Compound  Space group  System  Functional  Remark  Result
amorphous In-Ga-Zn oxide (In:Ga:Zn = 1:3:2)  -  O atom (bonded to 2 Ga and 1 Zn; 2.83 Å from the defect) at interstitial H (charge -1; as H on metal; nearest metals Ga at 1.6 Å, Ga at 2.4 Å, Zn at 2.4 Å, Ga at 2.8 Å and Zn at 2.9 Å)  LAK on r2SCAN geometries  such values missed their lab check; a learned potential made the glass; usually not the lowest form at this charge; includes a lasting rearrangement of the glass  quadrupole coupling C_Q of ¹⁷O 4.06 MHz
bare TiN(100) surface  -  reaction pyrrole → NC4H4* + H* (by N-H scission, with the H going to the surface's N), at a gas pressure of 10 Pa, in a 1.16 nm² simulation cell  transition-state theory on optB88-vdW//r2SCAN+rVV10  r2SCAN+rVV10 missed its lab check on sticking probabilities  Arrhenius activation energy of the reaction from the adsorbed state (250 °C) 0.48 eV; log10 of the rate constant of the reaction from the adsorbed state in s⁻¹ (250 °C) 7.9; log10 of the reverse rate constant in s⁻¹ (250 °C) 11.0; log10 of the forward rate per site in s⁻¹, ignoring the reverse reaction (250 °C) 2.7
amorphous indium zinc oxide with an atomic In:Zn ratio of 1:3  -  O atom (bonded to 1 In and 3 Zn; 3.75 Å from the defect) at interstitial H (charge +1; as a hydroxyl; nearest metals Zn at 2.3 Å, In at 2.7 Å, Zn at 2.7 Å, Zn at 2.8 Å and In at 2.8 Å)  r²SCAN  not checked against measurements; a learned potential made the glass; without the cell's charged background, about 0.2 eV higher per unit of positive charge; with the core hole its sign may differ  initial-state O 1s binding-energy shift (relative to its element's mean in the defect-free film) 0.40 eV; initial-state O 1s binding-energy shift (relative to the same atom without the defect) -0.06 eV
amorphous gallium zinc oxide with an atomic Ga:Zn ratio of 1:2  -  O atom (neighbours Ga at 1.86 Å (which has 4 O), Zn at 1.92 Å (4 O), Zn at 2.15 Å (4 O), Zn at 2.27 Å (4 O); 2.61 Å from the defect) at an O vacancy (charge +1; the missing O was bonded to 4 Zn; nearest metals Zn at 1.7 Å, Zn at 2.1 Å, Zn at 2.1 Å, Zn at 2.6 Å and Zn at 3.2 Å)  LAK on r2SCAN geometries  a learned potential made the glass; this form is never the stable one in HSE06  net s spin on the atom (in its PAW sphere) 0.010 electrons; net p spin on the atom (in its PAW sphere) 0.037 electrons
gaseous PtI2  -  name: platinum diiodide  B2GP-PLYP-D3(BJ)//ωB97X-D3(BJ)  not checked against measurements  adiabatic electron affinity 3.51 eV
P-for-Cu substitution at the (101)[010] symmetric tilt grain boundary in the θ phase CuAl2  -  1 solute atom per 0.92 nm²  PBEsol  not checked against measurements; a lower structure of the clean boundary exists  Rice-Wang change in the work of separation per solute atom (negative if embrittling) (solute at its most stable site on either fracture surface) -1.02 eV
isolated Ru adatom on Ru(0001) with 0.25 ML of Al substituted into the surface layer  -  -  r2SCAN+rVV10  this method missed its lab check on metal adatoms; functionals disagree on its spin; the slab's magnetism may be an artefact; the added element's arrangement is assumed  adsorption energy from the free atom (negative if bound) -5.177 eV
(101)-oriented alpha-cristobalite SiO2 with a silanol number of 4.9 OH/nm2 (all single silanols)  -  reaction O-H* + GeMe4 → O-GeMe3* + CH4 (first ligand exchange), lateral cell size 1.63 nm²  HSE06-D3(BJ)//r2SCAN+rVV10 with a ωB97M-V cluster correction  r2SCAN+rVV10 missed its lab check on barriers  activation barrier (from the adsorbed state) 1.73 eV; transition-state energy (relative to the separated reactants) 1.22 eV; reverse barrier (from the adsorbed products) 2.60 eV; overall barrier (largest rise from any state to a later one, desorption included) 1.73 eV
Ir(111)-(2×2)-O (θ = 1/4, fcc sites)  -  C atom (in C4H10AlO; bonded to 3 H and C; C-C 1.51 Å) of reacted AlMe2(OiPr) (split into C4H10AlO (on Ir and O) and CH3 (on O)), adsorbate coverage of 0.98 per nm²  r2SCAN ΔSCF on r2SCAN+rVV10 geometries  not checked against measurements; other products may be lower  core-level C 1s binding-energy shift (relative to C bonded to 3 H and C in gaseous AlMe2(OiPr), after adding the adsorbate-free surface's work function) -0.66 eV; initial-state part of the C 1s shift (relative to C bonded to 3 H and C in gaseous AlMe2(OiPr), after adding the adsorbate-free surface's work function) 1.71 eV; final-state (screening) part of the C 1s shift (relative to C bonded to 3 H and C in gaseous AlMe2(OiPr), after adding the adsorbate-free surface's work function) -2.37 eV
outward diffusive transport of N at the mixed Al–Ni termination of NiAl(110)  -  1.4 × 10¹⁴ N atoms/cm², migration from the most favorable site 2.15–4.3 Å deep to the most favorable one no deeper than 2.15 Å  RPBE on rescaled rev-vdW-DF2 geometries  not checked against measurements  overall barrier (without zero-point energy) 0.37 eV
TaCl5/Ge(100)-(2×1)-H (one H bonded to each dimer atom)  -  coverage 0.78 × 10¹⁴ cm⁻², molecular state  HSE06-D3//r2SCAN+rVV10  not checked against measurements  adsorption energy (negative if bound) -1.09 eV
w-AlN  -  Hf_Al–Vac_Al center, most stable geometry for each charge state  r²SCAN  not checked against measurements  transition level above valence band (-1/-2) 1.99 eV; pressure coefficient of the transition level's height above the valence band (-1/-2) 4 meV/GPa; pressure coefficient of the transition level's depth below the conduction band (-1/-2) 38 meV/GPa
Ti_Ru substitutional defect in amorphous Ru37Ta37N26  -  sample mean, one value per site  r²SCAN  not checked against measurements; a learned potential made the glass; only 1 site gave a value; sites were chosen for an easy hop of the host's atom  barrier to hop into a neighbouring Ru vacancy 0.74 eV
cubic Mo3Si  Pm-3n  F bound to the Si vacancy  r²SCAN  not checked against measurements  log10 of the vacancies per host atom needed to trap half of the F (100 °C) -43.9; log10 of the vacancies per host atom needed to trap half of the F (400 °C) -24.7; log10 of the vacancies per host atom needed to trap half of the F (800 °C) -15.8
a-HfO2 (6.7 OH/nm²)  -  reaction O-H* + HfCp(NMe2)3 → O-Hf(C5H5)(NMe2)2* + HNMe2 (HfCp(NMe2)3 = (cyclopentadienyl)tris(dimethylamido)hafnium) at a full inhibitor layer of hexanethiol (bound by HexSH + OH* → C6H13S* + H2O; 4.2 per nm²), slab cell with a surface area of 1.19 nm²  rev-vdW-DF2//r2SCAN+rVV10  not checked against measurements; from a constrained structure, not a true saddle; one patch of a glass that a learned potential made  transition-state energy (relative to the separated reactants) 4.98 eV; activation barrier (from the adsorbed state) 5.62 eV; shift of the transition-state energy by the inhibitor (inhibited less uninhibited surface, each at its best site) 6.38 eV
elementary step SiI3* → SiI2* + I* at the Ni/Si-terminated (111) surface of NiSi  -  -  harmonic transition-state theory on rev-vdW-DF2  this method missed its lab check on barriers  log10 of the forward rate constant in s⁻¹ (200 °C) 12.2; log10 of the forward rate constant in s⁻¹ (300 °C) 12.2; log10 of the forward rate constant in s⁻¹ (400 °C) 12.3
O at an interstitial site in amorphous In-Ga-Zn oxide (In:Ga:Zn = 1:1:2 at. ratio)  -  site with a peroxo group for q = 0, binding Ga (1.96 Å) and Zn (2.06 Å) through one O, Ga (1.88 Å) and Zn (1.93 Å) through the other  r²SCAN  a learned potential made the glass; not checked against measurements, and a related check on crystals missed; a single hole may be bound too weakly; one site in one model; the holes would rather be in the valence band  effective correlation energy U 0.72 eV
fluorinated (-111)-oriented slab of monoclinic ZrO2 with 18.0 × 10¹⁴ fluorine atoms per cm²  -  reaction Zr(NMe2)2* + F* + HNMe2(g) → Zr(NMe2)3* + HF(g) at a top Zr atom (originally bonded to already come out onto the surface, 6.4 Å from its site, and has 6 F), 1.33 nm² cell of a rebuilt version of the surface  rev-vdW-DF2//r2SCAN+rVV10  not checked against measurements; includes a rearrangement of the surface; the surface has many rebuilt forms, and lower ones may exist; the surface is metastable, as it has a lower form  reaction energy of the ligand's uptake 1.36 eV
a single In adatom on Cu(111)  -  unreacted with the surface  PBEsol  the same calculation in r2SCAN+rVV10 missed its lab check  binding energy against the free atom (positive if bound) 2.91 eV
O vacancy occupied by a single H atom in amorphous In-Ga-Zn-O (In:Ga:Zn = 3:1:2)  -  total charge -1, r(H–In) = 1.83 Å, r(H–Zn) = 1.99 Å, r(H···O) = 2.49 Å to the nearest O  r²SCAN  a learned potential made the glass; this method's wavenumbers just missed their lab check  highest harmonic wavenumber of H 1439 cm-1; Bader charge of H -0.45 e
β-ZrF4(100) with one added ZrF4 unit  -  added Zr atom (originally bonded to 6 F) carrying 1 NMe2 (the surface has 1 F fewer), 1.54 nm² cell  r2SCAN+rVV10  -  Bader charge of the Zr atom 2.69 e; total Bader charge of the ligands -0.39 e; outward displacement of the Zr atom 0.04 Å; length of the Zr atom's shortest bond to the surface 2.10 Å; number of the Zr atom's remaining bonds to the surface 4
amorphous In-Ga-Zn oxide (In:Ga:Zn = 4:1:1)  -  O atom (of a hydroxyl; neighbours In at 2.22 Å (which has 6 O), In at 2.28 Å (5 O), In at 2.30 Å (5 O); H at 1.007 Å; 1.01 Å from the defect) at interstitial H (charge +1; as a hydroxyl; nearest metals In at 2.7 Å, Ga at 2.7 Å, In at 2.7 Å, In at 2.8 Å and In at 2.9 Å)  LAK ΔSCF on r2SCAN geometries  a learned potential made the glass; without the cell's charged background, about 0.2 eV higher per unit of positive charge  core-level O 1s binding-energy shift (relative to its element's mean in the defect-free film) 1.98 eV
bare platinum(111)  -  reaction aniline → C6H6N* + H* (by C-H scission), slab cell with a surface area of 1.07 nm²  optB88-vdW//r2SCAN+rVV10  r2SCAN+rVV10 missed its lab check on barriers; its electronic state is in doubt  activation barrier (from the adsorbed state) 1.58 eV; transition-state energy (relative to the separated reactants) -0.41 eV
orthorhombic Sb2Se3  Pnma  As_Sb, Wyckoff position 4c, coordinated by 5 Se at an average distance of 2.84 Å  r2SCAN+rVV10  -  distance from the As atom to its nearest neighbour, Se (charge +2) 2.39 Å; displacement of the As atom from the lattice site (charge +2) 0.43 Å; distance from the As atom to its nearest neighbour, Se (charge -2) 2.41 Å; displacement of the As atom from the lattice site (charge -2) 0.86 Å